First-principles data

1. C in Fd-3m, complex formed by a substitutional S dopant and a H interstitial defect (S_C–H_i), overall spin moment 0 μB when the defect charge is +1, 1 μB when it is 0: hybrid DFT (HSE06) (remark: such values missed their lab check) FWHM at 0 K of the luminescence from hole capture by a centre of charge 0 0.45 eV
2. 1 ML H(fcc)/Ru(0001), O atom (in a molecule with no bond to the surface; bonded to C) of intact adsorbed benzaldehyde, adsorption density 0.99 nm⁻²: r²SCAN ΔSCF on r²SCAN+rVV10 geometries (remark: not checked against measurements) initial-state part of the O 1s shift (relative to O bonded to C in gaseous benzaldehyde, after adding the adsorbate-free surface's work function) 0.35 eV
3. polar orthorhombic (Pca21) HfO2 with Lu on 6.25% of the cation sites and compensating vacancies on 1.56% of the O sites, clamped to the polar phase's (111) plane at -2% biaxial strain, in its own lowest orientation, one quasi-random Hf30Lu2O63 cell: DFT (PBEsol) (remark: not checked against measurements) pseudocubic short-axis length 5.003 angstrom, bpc (apc ≤ bpc ≤ cpc) 5.035 angstrom, longest pseudocubic axis 5.187 angstrom
4. threefold-coordinated Si atom with one dangling bond and three C neighbours, near the interface between SiO2 and 4H-SiC(11-20), 0.8 Å into the 4H-SiC from interface 1, total charge +1, reaction: Si-H + H on an anion → bare Si + H2: r²SCAN + harmonic transition-state theory (remark: one path at one site in one model; the H2 is bound to the site; only H's modes are counted; no tunnelling; the same calculation in HSE06 missed its lab check) kf,H/kf,D at 125 °C 3.6, kf,H/kf,D at 400 °C 2.1
5. monoclinic HfO2, complex formed by Sn incorporated on the Hf sublattice and W incorporated on the Hf sublattice (Sn_Hf–W_Hf), charge -2, spin 1, about C1 symmetry, nucleus: W with 7 O at 1.97 to 2.21 Å, part of the defect and with the most spin: r²SCAN on HSE06 geometries Voronoi atomic spin population ρ 1.443 electrons
6. amorphous 1:3:6 indium-gallium-zinc oxide, O atom (bonded to 1 In, 1 Ga and 1 Zn; 2.71 Å from the defect) at an O vacancy holding two H (charge +2; as one H on metal and a hydroxyl; the missing O was bonded to 3 In and 1 Zn; nearest metals In at 2.2 Å, In at 2.4 Å, Zn at 2.5 Å, In at 3.1 Å and In at 3.2 Å): DFT (r2SCAN) (remark: such values missed their lab check; a learned potential made the glass) NQCC C_Q for ¹⁷O 3.41 MHz, quadrupole asymmetry parameter η 0.40
7. monoclinic ZrO2, complex formed by Ga incorporated on the Zr sublattice and a F interstitial defect (Ga_Zr–F_i), charge 0, on the O site with 3 Zr at 2.05 to 2.16 Å, atom: O with 1 Ga at 2.00 Å and 3 Zr at 2.23 to 2.36 Å, 2.0 Å from the defect: PBEsol ΔSCF on r²SCAN geometries (remark: such values missed their lab check) O 1s core-level shift relative to the same site in the perfect crystal 0.08 eV, ΔEB(O 1s) relative to the perfect-crystal O site average 0.30 eV
8. 4-atom Bi nucleus on a substrate-free MoS2 monolayer with one S vacancy for every 16 top S sites, most stable three-dimensional or standing geometry: r²SCAN+rVV10 minimum intra-cluster Bi-Bi bond length 2.87 angstrom, distance to the nearest surface Mo atom 2.82 angstrom, cluster net charge from Bader analysis 0.72 e, net spin magnetization of the cluster by Hirshfeld partitioning 0.0 μ_B, E_adh, frozen free-cluster reference (positive = bound) 3.56 eV